Calculated properties

formula	space group	system	method	result
VHfSi4	Amm2, no. 38	-	PBE	maximum first-shell Si–neighbour separation r_max 2.987 Å
ordered CoGe0.5Si0.5	P2_1, no. 4	+1% biaxial strain in the (001) plane	PBEsol	maximum first-shell Si–neighbour separation r_max 2.819 Å; out-of-plane strain ε⊥ for the (001) orientation -0.853 %
PtZrSi2	Pmc2_1, no. 26	+2% uniaxial strain along [010]	PBEsol	maximum first-shell Si–neighbour separation r_max 3.018 Å; average strain perpendicular to the loading direction -0.860 %
Pt3Pd2Ni3Si4	Pm	+1% uniaxial strain along [001]	PBE	maximum first-shell Si–neighbour separation r_max 2.783 Å; average strain perpendicular to the loading direction -0.363 %
ordered Si0.5Ge0.5	Imm2, no. 44	+2% biaxial strain in the (001) plane	PBE	maximum first-shell Si–neighbour separation r_max 2.483 Å; out-of-plane strain ε⊥ for the (001) orientation -0.796 %
alpha-ZrSi	-	-1.5% biaxial strain in the (001) plane	PBEsol	maximum first-shell Si–neighbour separation r_max 2.884 Å; out-of-plane strain ε⊥ for the (001) orientation 0.773 %
HfMoSi	Pnma	+3% biaxial strain in the (001) plane	PBEsol	maximum first-shell Si–neighbour separation r_max 2.865 Å; out-of-plane strain ε⊥ for the (001) orientation -1.842 %
ScNbSi2	Pmn21	-1.2% biaxial strain in the (010) plane	PBEsol	maximum first-shell Si–neighbour separation r_max 2.937 Å; out-of-plane strain ε⊥ for the (010) orientation 1.049 %
TiVSi2	Cmmm, no. 65	+3% uniaxial strain along [001]	r2SCAN	maximum first-shell Si–neighbour separation r_max 2.888 Å; average strain perpendicular to the loading direction -1.200 %
Sn2Ni3PdSi2	Pm, no. 6	-1.5% biaxial strain in the (001) plane	PBEsol	maximum first-shell Si–neighbour separation r_max 2.474 Å; out-of-plane strain ε⊥ for the (001) orientation 2.132 %